First-principles data

NaGaF4 (space group #63) by HSE06@PBE -> computed bandgap energy 7.30 eV
Hf2GeSiO8 (space group C2/m) by PBEsol -> computed bandgap energy 1.45 eV
aluminium arsenide (AlAs), (110) film, ~8 Å thick, outermost As replaced by Sb by PBE0@PBE -> computed bandgap energy 1.67 eV
SnGeSiN4 (space group #9) by HSE06@PBE -> computed bandgap energy 2.94 eV
thortveitite-type indium digermanate(1 1 0), 15.7 Å thick film by PBE -> computed bandgap energy 1.62 eV [measured: bulk In2Ge2O7 (C2/m): band gap 4.43 eV]
Ti2PdZn (space group P4/mmm), (110) surface, 4.5 Å film by rev-vdW-DF2 -> computed bandgap energy 0.00 eV
Al2B3P5(0 1 0) (space group #8), 6.8 Å thick film by LDA -> computed bandgap energy 0.73 eV
NaGaTe2 (space group I4/mcm) by LDA -> computed bandgap energy 0.00 eV
CSi4 (space group #1) by PBE -> computed bandgap energy 0.00 eV [measured: Si0.8C0.2 (alloy, amorphous): band gap 2.0 eV (film, plasma-deposited from SiH4 and C2H4)]
Al5InP6 (space group Cm), (010) surface, 17.6 Å film by PBE -> computed bandgap energy 1.15 eV
Nb2AsP(0 1 0) (space group #44), 10.1 Å thick film by LDA -> computed bandgap energy 0.00 eV
Zr2Ti2Te7Se, sheet by revPBE -> computed bandgap energy 0.00 eV